Computed values

- SbPSO7 (P1): r2SCAN+rVV10 atomic volume 13.8 Å3/atom